DFT results

Ca6N3HBr2 (space group P-3m1) / hybrid DFT (HSE06) / calculated band gap: 3.3 eV